DFT results

We ran r2SCAN ΔSCF on r2SCAN+rVV10 geometries on a Ta atom (bonded to 5 Cl, and to 2 N of the surface) of intact adsorbed TaCl5 on clean AlN(10-10) (θ = 1.08 nm⁻²) (remark: not checked against measurements; partly dissociated, with a bond stretched by over 18%; at best metastable, as a reacted form is lower; less sure for a transition metal in a compound) and found that its initial-state part of the Ta 4f7/2 shift (relative to Ta bonded to 5 Cl in gaseous TaCl5) is -0.69 eV.